{"formula": "CdLa2P2Te", "sg": "P-6m2", "xc": "optB88-vdW", "electron effective mass [electron masses]": 0.61}
{"formula": "3C-silicon carbide", "case": "uniaxial strain ε = +2% along [110]", "measured": "unstrained SiC (zincblende, F-43m): electron mass = 0.31 m_e", "xc": "vdW-DF-cx", "electron effective mass [electron masses]": 0.30}
{"formula": "ordered GeZr0.5Ti0.5O3", "sg": "I4mm", "xc": "RPBE", "electron effective mass [electron masses]": 0.44}
{"formula": "ordered WS1.5Te0.5", "sg": "Pmc21", "xc": "r²SCAN+rVV10", "remark": "doubtful", "electron effective mass [electron masses]": 0.57}
{"formula": "ordered WSe1.75S0.25", "sg": "Cm", "case": "under biaxial strain of -3% in the (001) plane", "xc": "PBE+D3(BJ)", "electron effective mass [electron masses]": 0.42}
{"formula": "ZrCl4", "sg": "P2/c", "case": "at 6 GPa", "xc": "PBE+D2", "electron effective mass [electron masses]": 1.25}
{"formula": "Ga3PAsSb", "sg": "Imm2", "case": "uniaxial strain ε = +1.2% along [001]", "xc": "PBE+D3", "electron effective mass [electron masses]": 0.04}
{"formula": "thortveitite-type scandium disilicate", "case": "(001) in-plane biaxial strain of +2%, no out-of-plane cell relaxation", "xc": "PBEsol", "electron effective mass [electron masses]": 2.00}
{"formula": "TaNbO5", "sg": "P2/m", "xc": "PBE", "electron effective mass [electron masses]": 1.41}
{"formula": "ordered PbZr0.5Ti0.5O3", "sg": "P4mm", "case": "uniaxial strain ε = +2% along [100]", "xc": "PBE", "remark": "doubtful", "electron effective mass [electron masses]": 0.91}
{"formula": "W3MoSe7Te", "sg": "Cm", "case": "+2.25% shear strain between [001] and [010]", "xc": "GFN1-xTB (tight binding)", "remark": "doubtful", "electron effective mass [electron masses]": 0.67}
{"formula": "Y3Sc2GaN6", "sg": "P3m1", "xc": "PBE", "electron effective mass [electron masses]": 0.25}